| Crystal | Symmetry | Case | Theory | Remark | Result |
|---|---|---|---|---|---|
| LaCuO3 | Pbcm | (010) surface, 12.6 Å film | vdW-DF-C09 | doubtful: it includes the strain energy of another functional's geometry | surface energy γ 1.31 J/m^2 |
| NaZnSb | P4/nmm | neutral Na vacancy, under -1.5% of biaxial strain in the (001) plane, 24-atom cell | TPSS | - | density of states within about 0.4 eV of the Fermi energy 0.176 states/eV per atom |
| Sr₂CuGa (112̄0) surface | R3m, No. 160 | 6.5 Å thick | WC | - | calculated E_gap 0.00 eV |
| BaSrS2O8 | P-3m1 | N substituting for O (1-fold site), 1 in 24 | SevenNet-l3i5 (machine-learned potential) | - | substitutional energy 4.55 eV |
| YCo₂SiP | I4mm, No. 107 | - | PBEsol | - | density of states within about 0.4 eV of the Fermi energy 0.679 states/eV per atom; spin polarisation of the electronic states near the Fermi level 8.38 %; max. atomic spin moment ms 0.215 μ_B |
| ZnO2 | Pa-3 | (001) surface, 9.8 Å film | HSE06 | - | electron affinity χ 2.21 eV |
| InYAl₂N₄ | P3m1, No. 156 | neutral yttrium monovacancy (VY), 32-atom supercell, +3% in-plane biaxial strain, (0001)-oriented in the ordered crystal's frame | OFR2 | doubtful | M_tot per cell 3 μ_B |
| ordered In₀.₈₇₅Ga₀.₁₂₅Se | Cm, No. 8 | ultrathin sheet, number of layers: 1 | r2SCAN+D3(BJ)-ATM | doubtful | electron affinity χ 4.16 eV |
| Ge₁₁Si | P4̄m2, No. 115 | neutral copper at an interstitial site (Cuᵢ), 24-atom supercell | r2SCAN | - | displacement d_max of the most displaced host atom 0.071 Å |
| Co4AgAl5 | P4/mmm | (110) surface, 6.0 Å film | HSE06 | - | density of states within about 0.2 eV of the Fermi energy 0.433 states/eV per atom |
| Ba₃Lu₄O₉ | R32, No. 155 | - | HSE06 | - | unit cell dimension a 6.017 Å; lattice parameter c 25.04 Å; density ρ 7.968 g/cc; average nearest-neighbor distance 2.282 Å; average bond length from Ba to its 3 closest atoms 2.721 Å |
| Cu₃Al₄ | R3̄m, No. 166 | - | PBEsol | - | K0 114 GPa |
| NiAsO4 | I41md | (100) surface, 9.3 Å film | GAM | - | net magnetization 0.16 μB/atom |
| RhCoZnSn | F-43m | (110) surface, 6.4 Å film | HISS | doubtful | workfunction 4.56 eV |
| ErZn₂ | Imma, No. 74 | - | HSE06 | - | calculated E_gap 0.00 eV |
| V₂AuS₄ | Imm2, No. 44 | neutral gold monovacancy (v_Au), 35-atom simulation cell, with respect to the elemental phases | LDA | doubtful: it includes the strain energy of another functional's geometry | formation energy 0.16 eV |